Calculated properties

Crystal & Space group & System & Method & Remark & Result \\
\hline
monoclinic hafnium(IV) oxide & P2_1/c, no. 14 & point defect Si_Hf, spin-1/2 center with charge +1 and roughly C1 symmetry & DD-PBE0 on HSE06 geometries & - & integrated spin density summed over all Hf sites -0.02 electrons; integrated spin density summed over all O sites 1.03 electrons; integrated spin density summed over all Si sites -0.01 electrons \\
HfZrO4 & Pc & Ti on Hf's site, polar orthorhombic phase, Hf and Zr in alternate (001) planes, charge -1, spin 1/2, about C1 symmetry & r2SCAN on HSE06 geometries & - & integrated spin density summed over all Hf sites 0.01 electrons; integrated spin density summed over all O sites 0.07 electrons; integrated spin density summed over all Ti sites 0.89 electrons; integrated spin density summed over all Zr sites 0.03 electrons \\
hafnon (hafnium(IV) silicate) & - & point defect V_Hf, charge state +2, total spin 1, approximate point group C2 & PBEsol on HSE06 geometries & the state is in doubt & integrated spin density summed over all Hf sites -0.02 electrons; integrated spin density summed over all O sites 2.04 electrons; integrated spin density summed over all Si sites -0.01 electrons \\